| Compound | Case | Functional | Remark | Result |
|---|---|---|---|---|
| scandium-doped wurtzite ZnO (4.17% of the cation sites) with 2.08% compensating cation vacancies | stress-free, one quasi-random Zn45Sc2O48 cell, single domain | r2SCAN+rVV10 | this method missed its lab check; functionals disagree widely | piezoelectric strain constant d33 23.5 pm/V; effective piezoelectric coefficient d33,f of a clamped film along c 12.01 pm/V |
| SiO₂ with an underlying Si₃N₄ layer | N atom (bonded to 1 H at 1.03 Å and 3 Si at 1.81 to 2.06 Å; 4.8 Å from the defect's centre; 3.2 Å into the amorphous Si3N4 from the interface) at an N vacancy (charge +1; 5.8 Å into the amorphous Si3N4 from the interface) in a stack | HSE06 | one small model of the interface; atoms move off their sites | ground-state N partial charge from intrinsic atomic orbitals -0.90 e |
| CH₃CCH₃* → CH₃CCH₂* + H* on the Si-terminated C54-TiSi₂(111) surface | - | harmonic transition-state theory on RPBE//rev-vdW-DF2 | - | log10 of the rate constant of the forward reaction in s⁻¹ at 200 °C 8.0; log10 of the rate constant of the forward reaction in s⁻¹ at 300 °C 8.8; log10 of the rate constant of the forward reaction in s⁻¹ at 400 °C 9.4; log10(k_rev/s⁻¹) at 300 °C, per site at unit coverages 7.6 |
| reaction MoF₂(g) + e⁻ → MoF⁺(g) + F⁻(g) + e⁻ | - | r2SCAN-D4//ωB97X-D3(BJ) | not checked against measurements | thermochemical onset at 0 K 10.22 eV |